Calculated properties

Compound & Symmetry & Functional & E$_{form}$ [eV atom⁻¹] \\
\hline
Fe$_{6}$AlGe & P$\bar{6}$m2 & r2SCAN & -0.08 \\
Sc$_{12}$ZrAl$_{3}$ & P4/mmm & r2SCAN & -0.17 \\
LiMnPa$_{2}$Se$_{6}$ & R3 & r2SCAN+rVV10 & -1.35 \\
Gd$_{3}$Al$_{2}$ & P4$_{2}$/mnm & r2SCAN & -0.41 \\